With r²SCAN, we obtain for orthorhombic Ti2Ru (Cmcm) a states at the Fermi level per eV per atom of its element (Ti 3d) of 0.83 and a states at the Fermi level per eV per atom of its element (Ru 4d) of 0.19.
With r²SCAN, we obtain for orthorhombic Zr5Ge2As2 (Cmce) a states at the Fermi level per eV per atom of its element (Zr 4d) of 0.44, a states at the Fermi level per eV per atom of its element (Ge 4s) of 0.006, a states at the Fermi level per eV per atom of its element (Ge 4p) of 0.061, a states at the Fermi level per eV per atom of its element (As 4s) of 0.003 and a states at the Fermi level per eV per atom of its element (As 4p) of 0.051.
Calculations on Ba6AuSe2I3 (C2/m) with r2SCAN+rVV10 yield a states at the Fermi level per eV per atom of its element (Ba 5d) of 0.56, a states at the Fermi level per eV per atom of its element (Au 5d) of 0.064, a states at the Fermi level per eV per atom of its element (Se 4p) of 0.032 and a states at the Fermi level per eV per atom of its element (I 5p) of 0.018.
Calculations on rhombohedral Li2PtAl2 (R-3m) with r²SCAN yield a states at the Fermi level per eV per atom of its element (Pt 5d) of 0.17 and a states at the Fermi level per eV per atom of its element (Al 3p) of 0.39.
With r²SCAN, we obtain for cubic MgPdZn4 (F-43m) a states at the Fermi level per eV per atom of its element (Pd 4d) of 0.14 and a states at the Fermi level per eV per atom of its element (Zn 3d) of 0.004.
Calculations on tetragonal Nb6MoFe (I4/mmm) with r²SCAN yield a states at the Fermi level per eV per atom of its element (Nb 4d) of 0.65, a states at the Fermi level per eV per atom of its element (Mo 4d) of 0.52 and a states at the Fermi level per eV per atom of its element (Fe 3d) of 0.61.
Calculations on Ti4Ru3Zn (Pmmm) with r²SCAN yield a states at the Fermi level per eV per atom of its element (Ti 3d) of 0.37, a states at the Fermi level per eV per atom of its element (Ru 4d) of 0.13 and a states at the Fermi level per eV per atom of its element (Zn 3d) of 0.012.
Calculations on hexagonal LaRh (P6_3/mmc) with r²SCAN yield a states at the Fermi level per eV per atom of its element (La 5d) of 0.37, a states at the Fermi level per eV per atom of its element (La 4f) of 0.031 and a states at the Fermi level per eV per atom of its element (Rh 4d) of 0.073.
Calculations on rhombohedral Sr2Zn17 (R-3m) with r²SCAN yield a states at the Fermi level per eV per atom of its element (Sr 4d) of 0.80 and a states at the Fermi level per eV per atom of its element (Zn 3d) of 0.007.
Calculations on rhombohedral Sr2Cu6Al3 (R-3c) with r²SCAN yield a states at the Fermi level per eV per atom of its element (Sr 4d) of 0.43, a states at the Fermi level per eV per atom of its element (Cu 3d) of 0.066 and a states at the Fermi level per eV per atom of its element (Al 3p) of 0.44.
Calculations on monoclinic Pd16B3 (C2/c) with r²SCAN yield a states at the Fermi level per eV per atom of its element (Pd 4d) of 0.29 and a states at the Fermi level per eV per atom of its element (B 2p) of 0.096.
Calculations on CrPd2Pt (I-4m2) with r²SCAN yield a states at the Fermi level per eV per atom of its element (Cr 3d) of 1.07, a states at the Fermi level per eV per atom of its element (Pd 4d) of 0.66 and a states at the Fermi level per eV per atom of its element (Pt 5d) of 0.84.
Calculations on orthorhombic Ag2Au5Ga (Pbam) with r²SCAN yield a states at the Fermi level per eV per atom of its element (Ag 4d) of 0.051, a states at the Fermi level per eV per atom of its element (Au 5d) of 0.083, a states at the Fermi level per eV per atom of its element (Ga 4s) of 0.13 and a states at the Fermi level per eV per atom of its element (Ga 4p) of 0.44.
Calculations on tetragonal MnAu4Al2 (I4/mmm) with r²SCAN yield a states at the Fermi level per eV per atom of its element (Mn 3d) of 0.32, a states at the Fermi level per eV per atom of its element (Au 5d) of 0.068 and a states at the Fermi level per eV per atom of its element (Al 3p) of 0.25.
Calculations on monoclinic Ni3IrZn (P2_1/c) with r²SCAN yield a states at the Fermi level per eV per atom of its element (Ni 3d) of 0.83, a states at the Fermi level per eV per atom of its element (Ir 5d) of 0.97 and a states at the Fermi level per eV per atom of its element (Zn 3d) of 0.015.
With r²SCAN, we obtain for hexagonal VNiAs (P-62m) a states at the Fermi level per eV per atom of its element (V 3d) of 1.49, a states at the Fermi level per eV per atom of its element (Ni 3d) of 0.60, a states at the Fermi level per eV per atom of its element (As 4s) of 0.023 and a states at the Fermi level per eV per atom of its element (As 4p) of 0.22.
With r²SCAN, we obtain for tetragonal Mg2CuAu9 (P4/mmm) a states at the Fermi level per eV per atom of its element (Cu 3d) of 0.065 and a states at the Fermi level per eV per atom of its element (Au 5d) of 0.095.
With r²SCAN, we obtain for orthorhombic SrCuMn2Se4 (Cmcm) a states at the Fermi level per eV per atom of its element (Sr 4d) of 0.090, a states at the Fermi level per eV per atom of its element (Cu 3d) of 0.43, a states at the Fermi level per eV per atom of its element (Mn 3d) of 0.25 and a states at the Fermi level per eV per atom of its element (Se 4p) of 0.54.
With r2SCAN+rVV10, we obtain for tetragonal Hg2TeS (P-4m2) a states at the Fermi level per eV per atom of its element (Hg 5d) of 0.002, a states at the Fermi level per eV per atom of its element (Te 5s) of 0.00, a states at the Fermi level per eV per atom of its element (Te 5p) of 0.019 and a states at the Fermi level per eV per atom of its element (S 3p) of 0.008.
Calculations on cubic CuSn4S8 (F-43m) with r²SCAN yield a states at the Fermi level per eV per atom of its element (Cu 3d) of 0.089, a states at the Fermi level per eV per atom of its element (Sn 5s) of 0.26, a states at the Fermi level per eV per atom of its element (Sn 5p) of 0.017 and a states at the Fermi level per eV per atom of its element (S 3p) of 0.19.
Calculations on V2FeGa (F-43m) with r²SCAN yield a states at the Fermi level per eV per atom of its element (V 3d) of 0.12, a states at the Fermi level per eV per atom of its element (Fe 3d) of 0.18, a states at the Fermi level per eV per atom of its element (Ga 4s) of 0.005 and a states at the Fermi level per eV per atom of its element (Ga 4p) of 0.018.
With r²SCAN, we obtain for orthorhombic Ti3V13 (Amm2) a states at the Fermi level per eV per atom of its element (Ti 3d) of 1.02 and a states at the Fermi level per eV per atom of its element (V 3d) of 1.01.
Calculations on cubic Sc3NbO (Pm-3m) with r²SCAN yield a states at the Fermi level per eV per atom of its element (Sc 3d) of 0.67, a states at the Fermi level per eV per atom of its element (Nb 4d) of 1.68 and a states at the Fermi level per eV per atom of its element (O 2p) of 0.029.
With r²SCAN, we obtain for tetragonal YVMnGe2 (I-4m2) a states at the Fermi level per eV per atom of its element (Y 4d) of 0.57, a states at the Fermi level per eV per atom of its element (V 3d) of 1.70, a states at the Fermi level per eV per atom of its element (Mn 3d) of 0.56, a states at the Fermi level per eV per atom of its element (Ge 4s) of 0.026 and a states at the Fermi level per eV per atom of its element (Ge 4p) of 0.18.
With r²SCAN, we obtain for orthorhombic SrAg3In (Imma) a states at the Fermi level per eV per atom of its element (Sr 4d) of 0.72, a states at the Fermi level per eV per atom of its element (Ag 4d) of 0.052, a states at the Fermi level per eV per atom of its element (In 5s) of 0.095 and a states at the Fermi level per eV per atom of its element (In 5p) of 0.94.
Calculations on rhombohedral La3Mg7Ag2 (R-3m) with r²SCAN yield a states at the Fermi level per eV per atom of its element (La 5d) of 1.74, a states at the Fermi level per eV per atom of its element (La 4f) of 0.15 and a states at the Fermi level per eV per atom of its element (Ag 4d) of 0.035.
Calculations on tetragonal Ca2FeIr3Si4 (P-4m2) with r²SCAN yield a states at the Fermi level per eV per atom of its element (Ca 3d) of 0.34, a states at the Fermi level per eV per atom of its element (Fe 3d) of 1.22, a states at the Fermi level per eV per atom of its element (Ir 5d) of 0.45 and a states at the Fermi level per eV per atom of its element (Si 3p) of 0.35.
Calculations on cubic Sr2NiRhZn6 (Fm-3m) with r²SCAN yield a states at the Fermi level per eV per atom of its element (Sr 4d) of 0.55, a states at the Fermi level per eV per atom of its element (Ni 3d) of 0.30, a states at the Fermi level per eV per atom of its element (Rh 4d) of 0.26 and a states at the Fermi level per eV per atom of its element (Zn 3d) of 0.005.
With r²SCAN, we obtain for tetragonal YCo4B4 (P4_2/n) a states at the Fermi level per eV per atom of its element (Y 4d) of 0.22, a states at the Fermi level per eV per atom of its element (Co 3d) of 0.48 and a states at the Fermi level per eV per atom of its element (B 2p) of 0.082.
Calculations on orthorhombic ScPdAs (Pnma) with r²SCAN yield a states at the Fermi level per eV per atom of its element (Sc 3d) of 0.063, a states at the Fermi level per eV per atom of its element (Pd 4d) of 0.009, a states at the Fermi level per eV per atom of its element (As 4s) of 0.00 and a states at the Fermi level per eV per atom of its element (As 4p) of 0.006.
With r²SCAN, we obtain for cubic LaMn4P12 (Im-3) a states at the Fermi level per eV per atom of its element (La 5d) of 0.18, a states at the Fermi level per eV per atom of its element (La 4f) of 0.069, a states at the Fermi level per eV per atom of its element (Mn 3d) of 0.73 and a states at the Fermi level per eV per atom of its element (P 3p) of 0.097.
With r²SCAN, we obtain for monoclinic Ti4Nb4Mo3 (C2/m) a states at the Fermi level per eV per atom of its element (Ti 3d) of 1.34, a states at the Fermi level per eV per atom of its element (Nb 4d) of 0.94 and a states at the Fermi level per eV per atom of its element (Mo 4d) of 0.60.